DFT results

Q: What does rev-vdW-DF2//r²SCAN+rVV10 give for the reaction O-H* + RuCp2 → O-Ru(C5H5)* + CpH (RuCp2 = bis(cyclopentadienyl)ruthenium) on methylated amorphous SiO2 (a model of SiOCH), with 2.8 Si-CH3 and 1.4 OH per nm² (1.45 nm² cell) (remark: not checked against measurements; one patch of a glass that a learned potential made; the slab may have a lower form)?
A: The energy of the adsorbed products relative to the separated reactants is 0.48 eV, the net reaction energy with reactants and products at infinite separation is 1.98 eV and the product desorption energy is 1.50 eV.

Task: estimate the scalar-relativistic CCSD(T) result for a pair of neutral Ti atoms in vacuum (lowest electronic state found, head-on collision, by centre-of-mass energy) (remark: not checked against measurements; less sure, as one determinant describes the pair poorly).
Answer: minimum approach distance at an energy of 1 eV 1.596 Å and minimum approach distance at an energy of 3 eV 1.510 Å